DFT results

Q: What does VASP (PBE) give for Ag on Ag(100) at −2% strain, at 190 K and 0.001 ML/s?
A: The descent barrier is 0.560 eV, the log10 of the islands per cm² is 12.85, the seed left bare at 1 ML is 30.5 % and the atoms swapped into the seed is 0.0 %.

Q: What does DFT (PBE) give for Ag deposited on strained Pd(100) (ε = +2%) at 428 K with a flux of 100 ML/s?
A: The descent barrier is 0.493 eV.

Task: estimate the VASP (PBE) result for aluminum deposited at 0.1 monolayers per second on the (100) face of aluminum at 210 K.
Answer: descent barrier 0.308 eV, log10 of the islands per cm² 12.04, seed left bare at 1 ML 8.57 % and atoms swapped into the seed 0.0 %

Q: What does VASP (PBE) give for the +2%-strained Cu(100) surface at 355 K under an incident Cu flux of 0.1 ML/s?
A: The descent barrier is 0.671 eV, the log10 of the islands per cm² is 12.57, the seed left bare at 1 ML is 25.4 % and the atoms swapped into the seed is 0.0 %.

Q: What does DFT (PBE) give for Cu on Pd(100), at 310 K and 0.05 ML/s?
A: The descent barrier is 0.503 eV.